Calculated properties

compound  space group  functional  states at the Fermi level per eV per atom of its element (Sr 4d)  states at the Fermi level per eV per atom of its element (In 5s)  states at the Fermi level per eV per atom of its element (In 5p)
hexagonal In2 Sr1  P63/mmc  r²SCAN  0.12  0.015  0.072